Computed values

Compound & Symmetry & Case & Method & Work function φ [eV] \\
\hline
LaPd$_{2}$Ga$_{2}$ intermetallic & P4/nmm & (1 0 0) slab & r2SCAN & 3.91 \\
Sc$_{2}$Ir$_{3}$Al intermetallic & Cmmm & (0 1 0) slab & PBEsol & 4.15 \\